gaseous RuO3, name: ruthenium trioxide; ωB97M-V//ωB97X-D3(BJ) (remark: not checked against measurements; the double hybrid and the other functionals disagree); adiabatic ionization energy 11.12 eV
aqueous-phase [Cu(NH₂OH)(OH)], linear, singlet, ligand bound by 1 amine N, protonated at O on N; ligand, in any protonation state: hydroxylamine; ωB97M-V/SMD//B3LYP-D4 with no outer waters; Wiberg bond order from Cu to the ligand's amine N 0.26; Wiberg bond order from Cu to hydroxide 0.31
gas-phase dissociation ScH(vinyl)2⁺ (rearranged) → Sc(vinyl)2 + H⁺; ωB97M-V//ωB97X-D3(BJ) (remark: not checked against measurements); dissociation energy at 0 K 10.79 eV
cation-codoped polar orthorhombic ZrO₂ containing Gd (12.5% of cation sites) and Ta (12.5% of cation sites), stress-free, one quasi-random Zr24Gd4Ta4O64 cell, lowest unconstrained path found for polarization reversal in 32 formula units; r²SCAN+rVV10 (remark: not checked against measurements; the saddle is unconfirmed); switching barrier 11.1 meV per formula unit
gas-phase reaction MoOI4 → MoI4 + O; a collision-limit estimate on ωB97M-V//PBE0-D3(BJ) with Lindemann falloff (remark: not checked against measurements; spin-contaminated); log10 of an upper bound on the rate constant in s⁻¹ (300 °C, in 100 Pa of N2) -23.7
amorphous In-Ga-Zn oxide (In:Ga:Zn = 3:1:2), In atom (neighbours O at 2.13, 2.13, 2.20, 2.24, 2.25 and 2.26 Å; nearest metal Zn at 2.92 Å; 3.12 Å from the defect) at interstitial H (charge 0; as H on metal; nearest metals In at 2.4 Å, Zn at 2.7 Å, Zn at 2.8 Å, Zn at 3.0 Å and In at 3.1 Å); LAK on r²SCAN geometries (remark: a learned potential made the glass; the structure isn't a minimum in HSE06; this form is never the stable one in HSE06); net s spin on the atom (in its PAW sphere) -0.001 electrons; net p spin on the atom (in its PAW sphere) -0.002 electrons; net d spin on the atom (in its PAW sphere) 0.000 electrons
S segregated to the coincidence interface between Rh(111) and TiN(001), one solute atom per 1.00 nm², matched at 16:11 surface cells, rotated by 4.3°, TiN strained by 2.4% and -0.8%; DFT-PBEsol (remark: the same calculation in r2SCAN missed its lab check; an idealized interface, with no sites tried inside the TiN); Rice-Wang change in the work of separation per solute atom (negative if embrittling) (solute on the Rh fracture surface) -2.09 eV
gas-phase dissociative electron attachment e⁻ + MoMe(CO)2 → Mo(CO)2⁻ + CH3; ωB97M-V//ωB97X-D3(BJ) (remark: not checked against measurements; unsure, as CCSD(T) disagrees); thermochemical threshold energy at 0 K 1.49 eV
gaseous Co(CO)2(NO)(NCMe), name: (acetonitrile)dicarbonyl(nitrosyl)cobalt; PBE0-D3(BJ)//ωB97X-D3(BJ) (remark: not checked against measurements; the ion is at best metastable); adiabatic electron affinity 0.34 eV; anion vertical detachment energy 0.96 eV
gaseous GaF2(NH2)⁺, doublet, cation of: amidodifluorogallium; ωB97X-D3(BJ); zero-point energy 0.780 eV; lowest harmonic wavenumber 126 cm-1; highest harmonic wavenumber 3525 cm-1
Si(111) surface with each topmost Si atom bonded to one Br atom, etch step (*Si)3SiBr + H2O(g) → (*Si)2SiBr(OH) + *SiH (H2O breaking the Si-Si back bond), 1.15 nm² cell; transition-state theory on RPBE//r²SCAN+rVV10 (remark: r2SCAN+rVV10 missed its lab check on barriers; a higher saddle may lie on the way); log10 of the rate of crossing the barrier in s⁻¹ (from the gas at 1 Torr, per free site, 25 °C) -52.3; log10 of the rate of crossing the barrier in s⁻¹ (from the gas at 1 Torr, per free site, 250 °C) -29.1; log10 of the rate of crossing the barrier in s⁻¹ (from the gas at 1 Torr, per free site, 600 °C) -16.6
amorphous InGaZnO₄ with a low mass density of 5.53 g cm⁻³, O atom (neighbours Ga at 1.81 Å (which has 4 O), Zn at 1.92 Å (4 O), In at 2.17 Å (4 O); 3.32 Å from the defect) at an O vacancy (charge 0; the missing O was bonded to 2 In and 1 Ga; nearest metals In at 1.5 Å, Ga at 1.7 Å, In at 2.5 Å, Zn at 3.2 Å and In at 3.5 Å), 1 eV broadening, energy scale calibrated to ZnO's measured peak; r²SCAN with half a core hole (remark: such values missed their lab check; a learned potential made the glass); onset of the O K-edge absorption (where the cross-section reaches 0.25 Mb) 532.13 eV; centroid of the O K-edge absorption (over 528 to 548 eV) 539.09 eV; peak energy of the O K-edge absorption (1st of 5 peaks) 534.4 eV; peak energy of the O K-edge absorption (2nd of 5 peaks) 535.9 eV; peak energy of the O K-edge absorption (3rd of 5 peaks) 538.1 eV; peak energy of the O K-edge absorption (4th of 5 peaks) 542.6 eV